[r²SCAN] F6PdRu (No. 148), (0001)-plane biaxial strain: +1%, cell clamped out of plane (remark: doubtful: two programs disagree under PBEsol): net spin moment = 0.00 Bohr magnetons per atom
[r²SCAN] Mg3Ti4Al (P4/mmm), on the lattice of Mg3Sc4Al: net spin moment = 0.63 Bohr magnetons per atom
[HSE06] ZrVCu (Imma), on the lattice of ZrVIr (remark: doubtful: the cells may be in different spin or electronic states, so their differences needn't come from the stated change): net spin moment = 0.53 Bohr magnetons per atom
[r²SCAN] GeNi5 (No. 10) (remark: doubtful: the cells may be in different spin or electronic states, so their differences needn't come from the stated change): net spin moment = 0.37 Bohr magnetons per atom
[vdW-DF-C09] Ni3SiZn3 (No. 166), with the lattice vectors of Ni3Zn3Ga: net spin moment = 0.00 Bohr magnetons per atom
[PBEsol] FePt2Ni (P4/mmm), -2.25% uniaxial strain along [001]: net spin moment = 1.17 Bohr magnetons per atom
[AM05] Fe4TaTi (No. 216): net spin moment = 0.80 Bohr magnetons per atom
[PBEsol+U] Ir2O8TiV (No. 71): net spin moment = 0.09 Bohr magnetons per atom